Na2CmF6 in P-3, #147 was studied in r²SCAN, where its electron effective mass equals 8.10 m_e.